Calculated properties

TiCoPtGa (I4̄m2) by r2SCAN (remark: without LO-TO splitting) -> highest optical phonon frequency at Γ 288 1/cm
HfTaCu (I4mm) by r2SCAN -> average DOS within approximately ±0.2 eV of the Fermi level 0.960 states/eV per atom, average electron speed at the Fermi level 3.430 10⁵ m/s, orientationally averaged unscreened plasma frequency 4.669 eV, unscreened plasma energy in the basal plane 4.819 eV, bare c-axis plasma frequency ω_p,c 4.352 eV, direction-averaged resistivity scaling figure of merit (ρ_0λ) 9.188 10⁻¹⁶ Ω m²